DFT results

DD-PBE0 + transition-state theory with r²SCAN prefactors gives interstitial H in amorphous In-Ga-Zn oxide (In:Ga:Zn = 5:1:3) (168-atom sample no. 4) (remark: a learned potential made the glass; the activation energy is too high, to judge by measurements) an activation energy of the defect's diffusivity at charge +1, 100 to 400 °C of 1.02 eV and a log10 of the Arrhenius prefactor of the diffusivity in cm²/s for charge +1 between 100 and 400 °C of -3.2.